DFT results

Formula  Symmetry  System  Theory  Remark  ΔE_sub [eV]
Fr₃Bi  #225  Ge incorporated on the Bi sublattice (Ge(Bi)), 1 out of 8  PET-MAD-S 1.6 (machine-learned potential)  -  2.1
HfTiTe₄  #74  Sc incorporated on the Hf sublattice (Sc(Hf)), 1 out of 4  vdW-DF3-opt2  doubtful: it includes the strain energy of another functional's geometry  -0.6
YPt₅Pd₂  #55  Cu incorporated on the Pd sublattice (Cu(Pd)), 1 out of 8  MACE-MPA-0 (machine-learned potential)  -  0.1
La2Ir3CuP4  C222  Ag substituting for Ir (4-fold site), 1 in 9  BEEF-vdW  doubtful: it includes the strain energy of another functional's geometry  0.4
ZrNbSi₂As₂  #99  Ti incorporated on the Zr sublattice (Ti(Zr)), 1 out of 4  r²SCAN+SOC  doubtful: it includes the strain energy of another functional's geometry  0.6
delafossite CuInO2  R-3m  Se substituting for O, 1 in 14  r²SCAN+rVV10  -  3.4
CsSnSb  #156  Se incorporated on the Sb sublattice (Se(Sb)), 1 out of 9  HSE06  doubtful: it includes the strain energy of another functional's geometry  0.0
LiZnBO₃  #2  Ge incorporated on the B sublattice (Ge(B)) (site 2 of 2), 1 out of 8  PBEsol  -  4.2
Ga₈Te₄SeS₃  #6  Br incorporated on the Te sublattice (Br(Te)) (site 4 of 4), 1 out of 8  PBEsol+D3(BJ)  doubtful: it includes the strain energy of another functional's geometry  0.0
Ti₃Pt₂Zn  #51  Hf incorporated on the Ti sublattice (Hf(Ti)) (next to 4 Pt, 4 Ti and 4 Zn), 1 out of 12  HSE06  doubtful  0.2
KNaLaNbO₅  #129  Hf incorporated on the Nb sublattice (Hf(Nb)), 1 out of 4  optPBE-vdW  doubtful: it includes the strain energy of another functional's geometry  1.0
HfPdAgAl  #216  Pb incorporated on the Al sublattice (Pb(Al)), 1 out of 8  PET-MAD-S 1.6 (machine-learned potential)  -  1.1
Ba₂BiNbO₆  #15  Sr incorporated on the Ba sublattice (Sr(Ba)) (site 2 of 2), 1 out of 8  optB88-vdW  doubtful: it includes the strain energy of another functional's geometry  0.1
CdGa₂O₄  #40  N incorporated on the O sublattice (N(O)) (site 1 of 3), 1 out of 24  PBEsol  -  4.7
Sc₃CoAl₅  #38  Ir incorporated on the Co sublattice (Ir(Co)), 1 out of 4  LDA  doubtful: it includes the strain energy of another functional's geometry  -1.1
RuSi₄P₄  #1  Al incorporated on the Si sublattice (Al(Si)) (site 2 of 4), 1 out of 16  HSE06  doubtful: it includes the strain energy of another functional's geometry  1.0
HfPdSi  Pnma  Nb substituting for Hf, 1 in 8  HSE06  doubtful: it includes the strain energy of another functional's geometry  0.9
MoPd12Sn3  P4/mmm  Sb substituting for Sn (site 1 of 2), 1 in 6  r2SCAN  -  0.6
Mg₃V₂O₈  #64  Ti incorporated on the vanadium sublattice (Ti(V)), 1 out of 4  r2SCAN  -  1.0
2H β-GaSe  -  Nb incorporated on the Ga sublattice (Nb(Ga)), 1 out of 16  r²SCAN+D3(BJ)  -  2.0
W₂TiMoS₈  #156  vanadium incorporated on the Mo sublattice, 1 out of 4  HSE06+D3(BJ)  doubtful: it includes the strain energy of another functional's geometry  0.2
CrRh₂Sn  #123  Pt incorporated on the Rh sublattice (Pt(Rh)), 1 out of 16  WC  doubtful: it includes the strain energy of another functional's geometry  -0.1
SrCu2O3  Pmmn  As substituting for O (6-fold site), 1 in 24  MACE-MPA-0 (machine-learned potential)  -  5.1
Ag  Fm-3m  Zr substituting for Ag, 1 in 27  PBEsol  doubtful  0.3